CuFrO2 (Cmcm)
functional: hybrid DFT (HSE06)
theoretical band gap: 3.0 eV

ordered MnI2.5Cl0.5 (Pm)
functional: hybrid DFT (HSE06)
theoretical band gap: 0.1 eV